First-principles data

Formula & Symmetry & Case & Functional & Result \\
\hline
Hg2 S1 Te1(11$\bar{2}$0) & R3m & 6.6 Å film & r2SCAN meta-GGA & mean distance to the nearest neighbour 2.593 Å; distance between the film's outermost nuclei 5.080 Å; shortest distance between two atoms 2.485 Å \\
MoWS4 & - & neutral S-on-W antisite in a sheet, 36-atom cell & DFT (PBEsol) & ionization energy 5.45 eV \\
C2 N4 Si1 & Pn$\bar{3}$m & Al substitutional on C (Al$_{\mathrm{C}}$), 1 in 8 & DFT (PBE) & substitution energy 2.52 eV \\
brucite (MgH$_2$O$_2$) & - & ultrathin sheet, 1 layer & PBE+D3(BJ) & height between the outermost atoms 4.021 Å; lattice constant a 3.163 Å \\
Mn1 Ni1 P1 & P$\bar{6}$2m & - & AM05 & density of states within about 0.4 eV of the Fermi level 0.661 states/eV per atom; largest spin moment on one atom 2.244 μB \\
Pb4 Pt1 Rh1 & Cmme & - & DFT (PBEsol) & density of states within about 0.4 eV of the Fermi level 0.524 states/eV per atom \\
Si4 Ti1 Zr1 & Amm2 & - & DFT (PBEsol) & volume 15.1 Å³ per atom \\
Co2 Si2 Zr1 & I4/mmm & Ru substitutional on Co (Ru$_{\mathrm{Co}}$), 1 in 10 & DFT (PBEsol) & substitution energy 0.34 eV \\